formula, system, functional, remark, shortest bond length between an Al atom of the adsorbate and an Si atom of the surface [Å], largest change in Al-C bond length on adsorption [Å], largest change in C-H bond length on adsorption [Å], largest C-C bond length change upon adsorption [Å]
"AlEt3 adsorbed on bare Si(100), with buckled dimers (p(2×2))", "coverage 0.85 × 10¹⁴ cm⁻², molecular state", r²SCAN+rVV10, "at best metastable, as a reacted form is lower in r2SCAN+rVV10", 2.56, 0.069, 0.045, -0.021